Q: What does rev-vdW-DF2 give for the H₂S adsorption complex on clean Mo(110) (coverage 0.89 × 10¹⁴ cm⁻², molecular state) (remark: at best metastable, as a reacted form is lower in r2SCAN+rVV10)?
A: The shortest adsorbate–surface S–Mo distance is 2.45 Å.